[DFT-LDA] orthorhombic Au2Al in Pnma, #62, (001) face, thickness t = 4.4 Å (remark: doubtful): density of states within about 0.2 eV of the Fermi level = 0.488 states/eV per atom
[GGA-PBEsol] monoclinic Sr2CaGeTe4 in P2/m, #10: volume = 32 Å³/atom
[r²SCAN] rhombohedral BaNi2Ge in R-3m, #166: lattice constant a = 4.129 Å, lattice constant c = 16.63 Å, density = 6.643 g/cm³, mean distance to the nearest neighbour = 2.579 Å, shortest distance between two atoms = 2.406 Å
[HSE] tetragonal CsSrBi in P4/nmm, #129: volume = 51 Å³/atom
[PBEsol+D3(BJ)] monoclinic GaAl3P3As in Cm, #8, neutral vacancy on the Al sublattice (next to 1 As and 3 P), supercell size: 32 atoms: theoretical widest gap near the Fermi level = 1.320 eV, theoretical gap between filled and empty levels = 0.000 eV
[GGA-PBEsol] triclinic FrAgSnCl5F in P1, #1: bulk modulus = 11 GPa
[r2SCAN+SOC] monoclinic Ti5Se8 in C2/m, #12, Br atom occupying a Se lattice site (site 3 of 3), on 1 of 16 sublattice sites: density of states within about 0.4 eV of the Fermi level = 0.704 states/eV per atom
[GGA-PBEsol] rhombohedral RhNiCu2 in R-3m, #166, (11-20) face, thickness t = 3.9 Å: surface energy = 2.3 J/m2